DFT results

compound & symmetry & functional & remark & E$_{form}$ [eV per atom] & expt. \\
\hline
ordered Ga$_{0.5}$Al$_{0.5}$As$_{0.25}$Sb$_{0.75}$ & C2 & PBEsol & - & -0.16 & - \\
BaPb$_{3}$S$_{4}$ & P4/mmm & r2SCAN & - & -1.09 & - \\
Ga3Al2N3P2 & Cm & PBEsol & - & -0.58 & - \\
Ga$_{5}$NAs$_{3}$Sb & R3m & PET-OMat-S (machine-learned potential) & - & -0.10 & - \\
CSe$_{2}$ (carbon diselenide) & Pa$\bar{3}$ & rVV10 & - & 0.67 & - \\
Pb$_{4}$Si$_{7}$C & P3m1 & vdW-DF & doubtful: it includes the strain energy of another functional's geometry & 0.72 & - \\
ordered Mg$_{0.5}$Zn$_{0.5}$S$_{0.5}$Se$_{0.5}$ & R3m & HSE06 & doubtful: it includes the strain energy of another functional's geometry & -1.18 & - \\
Fe$_{5}$Sn & P4/mmm & MS1 & - & 0.08 & - \\
LiUO$_{3}$ & R$\bar{3}$c & SevenNet-l3i5 (machine-learned potential) & - & -2.92 & LiUO3 (R3c): formation enthalpy = -1522.3 kJ/mol (298.15 K, solution calorimetry) \\
Cd$_{7}$S$_{3}$Te$_{4}$ & R3m & PBEsol & - & -0.43 & - \\
Ru$_{2}$AgCu$_{3}$ & Amm2 & r2SCAN+SOC & - & 0.46 & - \\
MoRh$_{2}$Ga & I4/mmm & r2SCAN & - & -0.34 & - \\